Within DFT (PBE), a two-dimensional (2D) nanosheet of Al5GaSe6 (aluminum gallium selenide) (remark: doubtful: the cell and its end members may not have kept one structure) is found to have an energy of mixing from GaSe and AlSe as such sheets of -3.226 meV/atom.

Within PET-MAD-S 1.6 (machine-learned potential), a two-dimensional (2D) nanosheet of AlGa5Se6 (aluminum gallium selenide) (remark: doubtful: the cell and its end members may not have kept one structure) is found to have an energy of mixing from GaSe and AlSe as such sheets of -4.569 meV/atom.